Computed values

Ge$_2$C$_3$ (#12), on the lattice of Si2C3 by LC-ωPBE -> computed smallest valence-to-conduction band gap at the same k-point 7.401 eV
SnHgS$_2$ (#156) by r2SCAN (remark: doubtful: it relaxed to a cell whose proportions differ from the given one's by over 8%) -> cell volume per atom 28.1 Å^3/atom
scheelite strontium tungstate, -0.8% uniaxial strain along [110] by r2SCAN -> lowest zone-center optical phonon frequency (negative if imaginary) 73.95 cm-1, mean high-frequency relative permittivity 3.350, directionally averaged long-wavelength refractive index 1.830; vs experiment: unstrained SrWO4 (scheelite, I41/a): refractive index = 1.8807 (single crystal, at 632.8 nm, along c, minimum deviation prism)
SnSiGe$_2$ (#115), at 0.5 GPa by PBEsol on HSE06 bands + SOC (remark: doubtful) -> out-of-plane (c-axis) hole mobility at 300 K 2872 cm² V⁻¹ s⁻¹